First-principles data

aluminum antimonide [F-43m, no. 216], (1 1 1) face, outermost Al atom on one side of a stepped slab, thickness 21.4 Å, in-plane cell 8.73 Å × 8.73 Å, cell angle 60° / r2SCAN (remark: the clean faces are a reconstruction, which may need heat to form; may depend on the slab's thickness) / Bader charge 1.30 e / shortest Al-Sb distance 2.679 Å